DFT results

wurtzite Al0.75Sc0.25N with 16.7% Ga on the cation sublattice, (0001) film, +1% biaxial strain, Al28Sc12Ga8N48 SQS cell, homogeneous polarization switching via the h-BN-like structure / DFT (LDA) (remark: the same calculation in r2SCAN+rVV10 missed its lab check; real films switch at far lower fields) / intrinsic coercive field from the path's steepest slope (forward) 22.4 MV/cm / intrinsic coercive field from the path's steepest slope (backward) 22.0 MV/cm
polar orthorhombic (Pca21) Hf0.25Zr0.75O2 with Ge on 6.25% of the cation sites, no applied stress, Zr23Hf7Ge2O64 quasirandom supercell (one configuration), homogeneous reversal via polar-spacer layer interchange / r²SCAN+rVV10 (remark: this method missed its lab check; another path to the same state is lower; real films switch at far lower fields) / intrinsic coercive field from the path's steepest slope (forward) 10.8 MV/cm / intrinsic coercive field from the path's steepest slope (backward) 11.0 MV/cm
magnesium-doped ZrO2 in the polar Pca2_1 phase, Mg on 3.12% of cation sites with compensating V_O on 1.56% of O sites, Zr31MgO63 SQS (one configuration), (001) film strained biaxially by 0%, collective polarization reversal with role reversal of polar and spacer layers / r²SCAN+rVV10 (remark: this method missed its lab check; real films switch at far lower fields) / intrinsic coercive field from the path's steepest slope (forward) 8.5 MV/cm / intrinsic coercive field from the path's steepest slope (backward) 6.6 MV/cm
polar orthorhombic (Pca21) HfO2 with Gd on 3.12% of the cation sites and Nb on 3.12% of the cation sites, unstressed, one Hf30GdNbO64 SQS, uniform polarization inversion, polar → tetragonal → reversed polar / DFT-PBEsol (remark: the same calculation in r2SCAN+rVV10 missed its lab check; real films switch at far lower fields) / intrinsic coercive field from the path's steepest slope (forward) 16.3 MV/cm / intrinsic coercive field from the path's steepest slope (backward) 16.2 MV/cm
scandium-doped Hf0.5Zr0.5O2 in the polar Pca2_1 phase, Sc on 6.25% of cation sites with compensating V_O on 1.56% of O sites, uniform cation-plane-crossing switching path through Pbcm (oxygen crosses), (111) film, ε_biax = +3%, one quasirandom Hf15Zr15Sc2O63 cell / DFT (LDA) (remark: the same calculation in r2SCAN+rVV10 missed its lab check; real films switch at far lower fields) / intrinsic coercive field from the path's steepest slope (forward) 18.6 MV/cm / intrinsic coercive field from the path's steepest slope (backward) 19.5 MV/cm
HfO2, polar orthorhombic phase (Pca21), film orientation (101), biaxial strain +2%, switching mode uniform, path via tetragonal / r²SCAN+rVV10 (remark: this method missed its lab check; real films switch at far lower fields) / intrinsic coercive field from the path's steepest slope (forward) 14.7 MV/cm / intrinsic coercive field from the path's steepest slope (backward) 14.6 MV/cm
scandium-doped ZrO2 in the polar Pca2_1 phase, Sc on 6.25% of cation sites with compensating V_O on 1.56% of O sites, (001) film with εxx = εyy = -3% in the film plane, one Zr30Sc2O63 SQS supercell, all polar units switched together via the tetragonal phase / DFT (LDA) (remark: the same calculation in r2SCAN+rVV10 missed its lab check; real films switch at far lower fields) / intrinsic coercive field from the path's steepest slope (forward) 12.6 MV/cm / intrinsic coercive field from the path's steepest slope (backward) 12.3 MV/cm
polar orthorhombic (Pca21) ZrO2 with Ga on 6.25% of the cation sites and F on 3.12% of the anion sites, unstressed, one Zr30Ga2O62F2 SQS, uniform polarization inversion, polar → tetragonal → reversed polar / r²SCAN+rVV10 (remark: this method missed its lab check; real films switch at far lower fields) / intrinsic coercive field from the path's steepest slope (forward) 7.7 MV/cm / intrinsic coercive field from the path's steepest slope (backward) 5.0 MV/cm
polar orthorhombic (Pca21) Hf0.5Zr0.5O2 with Cr on 6.25% of the cation sites and compensating vacancies on 1.56% of the O sites, stress-free, one quasi-random Hf15Zr15Cr2O63 cell, uniform polarization reversal with oxygen crossing the cation planes, through Pbcm / DFT-PBEsol (remark: the same calculation in r2SCAN+rVV10 missed its lab check; real films switch at far lower fields) / intrinsic coercive field from the path's steepest slope (forward) 21.1 MV/cm / intrinsic coercive field from the path's steepest slope (backward) 17.2 MV/cm
polar orthorhombic (Pca21) Hf0.5Zr0.5O2 with Al on 6.25% of the cation sites and Ta on 6.25% of the cation sites, 0 GPa, one Hf14Zr14Al2Ta2O64 quasirandom supercell, spatially uniform +P to −P switching, cross-plane oxygen motion through Pbcm / DFT (LDA) (remark: the same calculation in r2SCAN+rVV10 missed its lab check; real films switch at far lower fields) / intrinsic coercive field from the path's steepest slope (forward) 15.1 MV/cm / intrinsic coercive field from the path's steepest slope (backward) 15.5 MV/cm
polar orthorhombic (Pca21) ZrO2 with Lu on 12.5% of the cation sites and Ta on 12.5% of the cation sites, 0 GPa, one Zr24Lu4Ta4O64 quasirandom supercell, spatially uniform +P to −P switching, cross-plane oxygen motion through Pbcm / DFT (r2SCAN) (remark: the same calculation in r2SCAN+rVV10 missed its lab check; real films switch at far lower fields) / intrinsic coercive field from the path's steepest slope (forward) 15.7 MV/cm / intrinsic coercive field from the path's steepest slope (backward) 16.1 MV/cm
Ge-doped, O-deficient polar orthorhombic Pca2_1 ZrO2 with Ge on 6.25% of cation sites and uncompensated vacancies on 3.12% of O sites, no applied stress, Zr30Ge2O62 quasirandom supercell (one configuration), homogeneous reversal via polar-spacer layer interchange / r²SCAN+rVV10 (remark: this method missed its lab check; real films switch at far lower fields) / intrinsic coercive field from the path's steepest slope (forward) 12.5 MV/cm / intrinsic coercive field from the path's steepest slope (backward) 3.3 MV/cm